Simulation summary

Ba2ZnSi3 [Fmmm], Mg substituting for Zn, 1 in 4 by r2SCAN-L -> electronic density of states near the Fermi level (within about 0.4 eV) 0.423 states/eV per atom
trigonal La₃Rh₉B₂Ge [P-3m1], neutral B self-interstitial, supercell of 30 atoms by DFT (r2SCAN) -> electronic density of states near the Fermi level (within about 0.4 eV) 0.333 states/eV per atom
tetragonal La₂IrO₅ [I-4] by r2SCAN+D3(BJ) -> electronic density of states near the Fermi level (within about 0.4 eV) 0.348 states/eV per atom, maximum site-projected spin moment 0.932 μB
tetragonal Zn₃Al [I4/mmm], Ge substitutional on Al, 1 of 8 replaced by DFT (r2SCAN) -> electronic density of states near the Fermi level (within about 0.4 eV) 0.302 states/eV per atom
orthorhombic BaAg₂Sb₂ [Cmme], La substitutional on Ba, 1 of 6 replaced by rMS-RPBEl -> electronic density of states near the Fermi level (within about 0.4 eV) 0.270 states/eV per atom
La5SnGe2 [Fmmm] by HISS -> electronic density of states near the Fermi level (within about 0.4 eV) 0.886 states/eV per atom
alpha-Ti, substitutional Cd impurity, 1 of 36 replaced by hybrid DFT (HSE06) -> electronic density of states near the Fermi level (within about 0.4 eV) 0.692 states/eV per atom
filled skutterudite LaOs₄As₁₂, neutral As-on-Os antisite, supercell of 34 atoms by DFT (PBEsol) -> electronic density of states near the Fermi level (within about 0.4 eV) 0.203 states/eV per atom